DFT results

Task: estimate the WC result for Pb4 Se1 Sn1 Te4 [I4/mmm].
Answer: E_f -0.40 eV/atom

Task: estimate the DFT-r2SCAN result for Ga1 In4 P5 [R-3m].
Answer: E_f -0.07 eV/atom

Q: What does DFT-r2SCAN give for Al5 Ru1 Ti4 [P4/mmm]?
A: The E_f is -0.49 eV/atom.

Task: estimate the r2SCAN+rVV10 result for Re4S2Te3Se3 [Pm].
Answer: E_f -0.19 eV/atom